formula  case  method  remark  result
a free-standing (100) film of 6 cation layers cut from polar orthorhombic (Pca21) HfO2  polar axis c, with 1 × (O added as a peroxide) on each face per 25 Å² cell  HSE06 on r2SCAN+rVV10 geometries  this method missed its lab check; the k-mesh can miss a band edge  ionization energy from the bulk VBM averaged over both surfaces 8.59 eV
a free-standing (-111) film of 5 cation layers cut from monoclinic (P21/c) ZrO2  with 2 × (O replaced by 2 F) on each face per 44 Å² cell  one-shot HSE06 on r2SCAN+rVV10 orbitals and geometries  not checked against measurements; the k-mesh can miss a band edge  IE (higher-E_vac face) 9.81 eV; ionization energy (IE) on the side with the lower vacuum energy 9.02 eV; EA (higher-vacuum-level surface) 4.38 eV; electron affinity (EA) on the lower-vacuum-level side 3.59 eV; theoretical band gap (counting any surface states) 5.43 eV
freestanding (-111)-oriented monoclinic Hf0.5Zr0.5O2 (P21/c) thin film with a thickness of 2 cation layers  layer-by-layer Hf/Zr alternation, 4 O per surface exchanged for F (2 F per O) in a 44 Å² cell  HSE06 on r2SCAN+rVV10 geometries  not checked against measurements; it may have no barrier to the lower form; only metastable; the k-mesh can miss a band edge  IE (higher-E_vac face) 11.07 eV; ionization energy (IE) on the side with the lower vacuum energy 10.50 eV; EA (higher-vacuum-level surface) 4.86 eV; electron affinity (EA) on the lower-vacuum-level side 4.28 eV; theoretical band gap (counting any surface states) 6.21 eV